Task: estimate the DFT (r2SCAN) result for U2Ni2In in P4/mbm.
Answer: Fermi velocity 1.43 10⁵ m/s